Within r2SCAN meta-GGA, the (100) surface of Sc2Ge2O7 [Fd-3m] (remark: perhaps lowered by a distortion) is found to have a surface energy of 2.08 J/m². Within r2SCAN+rVV10, the TaI₂Br₂(013) surface [Immm] is found to have a surface energy of 0.16 J/m². Within r2SCAN meta-GGA, the inverse Heusler Fe₂CoAl(210) surface is found to have a surface energy of 2.33 J/m². The (112) surface of NbMo5 [Cmmm] was studied in r2SCAN+rVV10, where its surface energy equals 3.67 J/m². the Mg₄ZnSe₅(11-23) surface [R3m] was studied in r2SCAN meta-GGA, where its surface energy equals 0.63 J/m². Within r2SCAN+rVV10, the InAlSb₂(100) surface [P-4m2] is found to have a surface energy of 0.65 J/m². Within r2SCAN+U, the BaCaCrF₇(110) surface [P2₁/c] is found to have a surface energy of 0.48 J/m². Within r2SCAN+rVV10, the Dy₃TlS(103) surface [Pnma] is found to have a surface energy of 1.23 J/m². Within r2SCAN meta-GGA, the SmMnSi₂(150) surface [Cmcm] is found to have a surface energy of 1.18 J/m². the FeCoB₃(150) surface [Cmcm] was studied in r2SCAN meta-GGA, where its surface energy equals 1.79 J/m². Within r2SCAN+rVV10, the Zn₂TeS(100) surface [P-4m2] is found to have a surface energy of 0.46 J/m². the Cu₂HgSiTeS₃(001) surface [Cm] was studied in r2SCAN+rVV10, where its surface energy equals 0.45 J/m².